Zr₂AuAg (Cmmm, no. 65) was studied in MS-PBEl, where its N(E) within ~0.2 eV of EF equals 1.026 states/eV per atom and its average electron speed at the Fermi level equals 5.049 10⁵ m/s.

Within HISS, ScPtCd (I4mm, no. 107) (on the lattice of ScPtAu) is found to have a N(E) within ~0.2 eV of EF of 0.193 states/eV per atom and an average electron speed at the Fermi level of 8.466 10⁵ m/s.

Al₅N₂Sb₃ (Imm2, no. 44) was studied in DFT-r2SCAN, where its N(E) within ~0.2 eV of EF equals 0.154 states/eV per atom.

Hf₃NbCN₃ (I4mm, no. 107) was studied in DFT-HSE06, where its N(E) within ~0.2 eV of EF equals 0.217 states/eV per atom.

Within rVV10, ZrTe₂ (R3̄m, no. 166) is found to have a N(E) within ~0.2 eV of EF of 0.312 states/eV per atom.

FeCoB₂ (Imm2, no. 44) was studied in DFT-HSE06 (remark: doubtful: a missing or small moment may come from starting with too little spin, or none), where its N(E) within ~0.2 eV of EF equals 0.186 states/eV per atom and its average electron speed at the Fermi level equals 5.224 10⁵ m/s.

Within DFT-PBEsol, PdAuCuSn2 (P3m1) is found to have a N(E) within ~0.2 eV of EF of 0.284 states/eV per atom, a modulus of rigidity (Hill average) of 20.91 GPa, an E_VRH of 59.01 GPa, an elastic stiffness coefficient c11 of 135.9 GPa, an elastic stiffness coefficient c12 of 112.5 GPa and an elastic stiffness coefficient c13 of 71.18 GPa.

Within DFT-r2SCAN, CoNiW₂P₄ (P3̄m1, no. 164) is found to have a N(E) within ~0.2 eV of EF of 0.308 states/eV per atom.